We ran PET-OMat-S (machine-learned potential) on the (100) face of SZr3 (I-4, No. 82) (film 10.7 angstroms in thickness) and found that its surface formation energy is 1.38 J/m2.
We ran PBEsol on the (11-20) face of HfN4NbZr2 (R3m, No. 160) (film 4.8 angstroms in thickness) and found that its surface formation energy is 2.86 J/m2.